First-principles data

V₃Ge₅ (#52) was studied in r²SCAN, where its magnetic moment per atom equals 0.05 μ_B/atom.